First-principles data

Y4Si3 in #220, (100) surface, alt. termination by DFT-r2SCAN → surface energy 1.42 J/m²